DFT results

formula & case & functional & Wiberg bond order from Ni to the ligand's alcohol O & WBI(Ni–N_amine) & Ni–O_w Wiberg bond index (min) & max Wiberg BO for Ni–aqua bonds \\
\hline
aqueous species Ni(C2H6NO)(H2O)4⁺ & octahedral, triplet, ligand bound by 1 alcohol O and 1 amine N; ligand, in any protonation state: ethanolamine & ωB97M-V/SMD//B3LYP-D4 with no outer waters & 0.28 & 0.23 & 0.13 & 0.14 \\